cubic MoCaF$_6$ (Fm$\bar{3}$m)
functional: PET-OMat-S (machine-learned potential)
remark: without LO-TO splitting
highest optical phonon frequency at Γ: 604 cm⁻¹

ludlockite Fe$_4$PbAs$_{10}$O$_{22}$
functional: r²SCAN+rVV10
remark: not the ground state; without LO-TO splitting
highest optical phonon frequency at Γ: 805 cm⁻¹

trigonal Mn$_4$TaTi (P$\bar{3}$m1)
functional: GGA-PBEsol
remark: without LO-TO splitting
highest optical phonon frequency at Γ: 353 cm⁻¹

tetragonal CoVHfSi$_2$ (I$\bar{4}$m2)
functional: r²SCAN
remark: doubtful: it relaxed to a cell whose proportions differ from the given one's by over 8%; without LO-TO splitting
highest optical phonon frequency at Γ: 540 cm⁻¹